Computed values

compound & space group & case & functional & remark & result \\
\hline
theta-Al2O3 & C2/m & vacancy of Al, on the Al site with 4 O neighbours at a mean 1.77 Å, net spin 1 μB at charge -2 and 0 μB at charge -3 & HSE06 & an unsure charge correction & mass-weighted atomic displacement between the relaxed -2 and -3 charge states 1.56 amu^½ Å; ΔR_max between charge states -2 and -3 0.16 Å \\
cubic Cu2O & Pn-3m & H at an interstitial site, total magnetization (μB): 1 for q = 0, 0 for q = -1, metastable minimum for q = 0 & HSE06 & - & mass-weighted atomic displacement between the relaxed 0 and -1 charge states 6.93 amu^½ Å; ΔR_max between charge states 0 and -1 0.84 Å \\
baddeleyite-type HfO2 & - & defect pair of a C-for-O substitution and the O vacancy, on O bonded to 4 Hf at 2.20 Å on average and O bonded to 3 Hf at 2.08 Å on average, magnetization 0 μB per cell at charge +2 and 1 μB per cell at charge +1, not the lowest-energy form at charge +1 & HSE06 & it has rearranged away from the named sites; one charge is never the lowest (negative U) & mass-weighted atomic displacement between the relaxed +2 and +1 charge states 5.05 amu^½ Å; ΔR_max between charge states +2 and +1 0.66 Å \\
interstitial O near the interface of amorphous Al2O3 on amorphous InGa3Zn2O8 & - & 6.9 Å into the amorphous InGa3Zn2O8 from interface 2, bonded to 2 O at charge +2, bonded to 1 Ga + 2 In at charge -2 & HSE06 & one site in one model; this method missed its lab check; includes rebonding & ΔQ between the relaxed geometries of charge states +2 and +1 9.0 amu^½ Å \\
orthorhombic Si2N2O & Cmc21 & Bi-for-Si substitution, total magnetization (μB): 1 for q = -2, 0 for q = -3, metastable minimum for q = -2 & r²SCAN & it has rearranged away from the named sites; one charge is never the lowest (negative U); the same atoms are lower as another defect & mass-weighted atomic displacement between the relaxed -2 and -3 charge states 16.27 amu^½ Å; ΔR_max between charge states -2 and -3 1.01 Å \\
4H-SiC & P63mc & defect pair of a Si antisite on the C site and F at an interstitial site, quasi-cubic C site, spin moment 0 μB in charge state +3 and 1 μB in charge state +2 & r²SCAN & one charge is never the lowest (negative U) & mass-weighted atomic displacement between the relaxed +3 and +2 charge states 3.50 amu^½ Å; ΔR_max between charge states +3 and +2 0.39 Å \\
InGaZnO4 & P2/m & Si on Ga's site next to interstitial F, with its cations ordered, net spin 2 μB at charge +2 and 1 μB at charge +1 & DD-r2SCAN & the same atoms are lower as another defect; the pair isn't bound at some charges & mass-weighted atomic displacement between the relaxed +2 and +1 charge states 3.44 amu^½ Å; ΔR_max between charge states +2 and +1 0.26 Å \\
wurtzite AlN & P63mc & Sb on N's site, net spin 0 μB at charge +4 and 1 μB at charge +3, in a metastable form at charge +3 & HISS & one charge is never the lowest (negative U); the spin is unsure; an unsure charge correction & mass-weighted atomic displacement between the relaxed +4 and +3 charge states 5.69 amu^½ Å; ΔR_max between charge states +4 and +3 0.45 Å \\
V_Si near the interface of HfO2/SiO2 on Si0.75Ge0.25(001) strained to Si & - & 1.6 Å deep in Si0.75Ge0.25 at the lower interface 4, Si0.75Ge0.25(001)/SiO2, 4 Si neighbours & HSE06 & one site in one model; one charge is only metastable; the defect moves or rebonds away from this site; includes a wider rearrangement of the stack; not converged with the cell's size; this method missed its lab check; includes rebonding & ΔQ between the relaxed geometries of charge states +2 and 0 13.9 amu^½ Å \\
GaP & - & Sn-for-P substitution, N↑ − N↓ equivalent to 1 μB at q = 0 and 0 μB at q = -1 & HISS & - & mass-weighted atomic displacement between the relaxed 0 and -1 charge states 2.00 amu^½ Å; ΔR_max between charge states 0 and -1 0.12 Å \\
ZrSiO4 & I41/amd & interstitial H, net spin 0 μB at charge +1 and 1 μB at charge 0 & r²SCAN & one charge is never the lowest (negative U) & mass-weighted atomic displacement between the relaxed +1 and 0 charge states 1.07 amu^½ Å; ΔR_max between charge states +1 and 0 0.07 Å \\
zinc-blende SiGe & F-43m & Sb on Si's site next to a vacancy of Si, an ordered alloy, net spin 0 μB at charge +1 and 1 μB at charge 0 & r²SCAN & the same atoms are lower as another defect; the spin is unsure & mass-weighted atomic displacement between the relaxed +1 and 0 charge states 1.89 amu^½ Å; ΔR_max between charge states +1 and 0 0.09 Å \\
chlorine interstitial close to the amorphous Al2O3/amorphous InGaZnO4 interface & - & 0.9 Å deep in a-InGaZnO4 from interface 1, coordination 1 Ga + 1 Zn (q = +1), 1 Ga + 1 Zn (q = -1) & HSE06 & one site in one model; a metastable level; the glass itself may hold the carrier; includes a wider rearrangement of the stack; involves a charge at which the stack's own anions bond to each other; the defect moves or rebonds away from this site; this method missed its lab check; includes rebonding & ΔQ between the relaxed geometries of charge states +1 and 0 14.4 amu^½ Å \\
interstitial H near the interface of HfO2 on Ga-terminated GaAs(001) & - & 0.1 Å into the amorphous HfO2 from interface 2, the lower cation-terminated (001) face of GaAs against HfO2, bonded to 1 O at charge +1, bonded to 1 Ga + 1 Hf at charge -1 & HSE06 & one site in one model; this method missed its lab check; includes rebonding & ΔQ between the relaxed geometries of charge states +1 and -1 13.9 amu^½ Å \\
rutile GeO2 & P42/mnm & Ir on Ge's site, net spin 1 μB at charge 0 and 0 μB at charge -1 & r²SCAN & - & mass-weighted atomic displacement between the relaxed 0 and -1 charge states 0.77 amu^½ Å; ΔR_max between charge states 0 and -1 0.05 Å \\
C-type Y2O3 & - & Cu-for-Y substitution, yttrium site having 6 oxygen neighbours, mean distance 2.28 Å, excess of spin-up over spin-down worth 2 μB at charge 0 and 1 μB at charge -1, charge -1 relaxed to a metastable form & r²SCAN & - & mass-weighted atomic displacement between the relaxed 0 and -1 charge states 3.05 amu^½ Å; ΔR_max between charge states 0 and -1 0.40 Å \\
oxygen interstitial close to the amorphous HfO2/amorphous InGaZnO4 interface & - & 3.8 Å into amorphous HfO2 from interface 1, bonded to 3 Hf at charge +2 and to 1 Ga + 2 Hf + 1 In at charge -2 & HSE06 & one site in one model; a metastable level; the defect moves or rebonds away from this site; its depth differs with its charge; this method missed its lab check; includes rebonding & ΔQ between the relaxed geometries of charge states -1 and -2 32.1 amu^½ Å \\
beta-Si3N4 & P63/m & Ge on Si's site next to P on Si's site, net spin 0 μB at charge -1 and 1 μB at charge -2, in a metastable form at charge -2 & HSE06 & it has rearranged away from the named sites; one charge is never the lowest (negative U) & mass-weighted atomic displacement between the relaxed -1 and -2 charge states 2.71 amu^½ Å; ΔR_max between charge states -1 and -2 0.34 Å \\
monoclinic ZrO2 & P21/c & N on O's site, on the O site with 4 Zr neighbours at a mean 2.21 Å, net spin 1 μB at charge 0 and 0 μB at charge -1, in a metastable form at charge 0 & DD-r2SCAN & one charge is never the lowest (negative U) & mass-weighted atomic displacement between the relaxed 0 and -1 charge states 2.40 amu^½ Å; ΔR_max between charge states 0 and -1 0.17 Å \\
O vacancy defect near the interface of an amorphous SiO2 film with a β-Ga2O3(-201) substrate & - & a-SiO2 side, 3.0 Å from interface 1, site with 2 Si nearest neighbors & HSE06 & one site in one model; not converged with the cell's size; this method missed its lab check; includes rebonding & ΔQ between the relaxed geometries of charge states +2 and 0 19.4 amu^½ Å \\
tetragonal HfSiO4 & I41/amd & Mn-for-Hf substitution, N↑ − N↓ equivalent to 4 μB at q = -1 and 5 μB at q = -2 & r²SCAN & - & mass-weighted atomic displacement between the relaxed -1 and -2 charge states 2.68 amu^½ Å; ΔR_max between charge states -1 and -2 0.17 Å \\
diamond cubic Si & Fd-3m & Al on Si's site next to Ga on Si's site, net spin 0 μB at charge 0 and 1 μB at charge -1 & HISS & - & mass-weighted atomic displacement between the relaxed 0 and -1 charge states 2.36 amu^½ Å; ΔR_max between charge states 0 and -1 0.26 Å \\
zinc-blende GaAs & F-43m & interstitial As, net spin 0 μB at charge +1 and 1 μB at charge 0, in a metastable form at charge 0 & DD-r2SCAN & - & mass-weighted atomic displacement between the relaxed +1 and 0 charge states 13.50 amu^½ Å; ΔR_max between charge states +1 and 0 0.76 Å \\
rhombohedral LaAlO3 & R-3c & N-for-O substitution, N↑ − N↓ equivalent to 1 μB at q = +4 and 0 μB at q = +3 & r²SCAN & it has rearranged away from the named sites; one charge would lose its carrier to a band & mass-weighted atomic displacement between the relaxed +4 and +3 charge states 2.68 amu^½ Å; ΔR_max between charge states +4 and +3 0.20 Å \\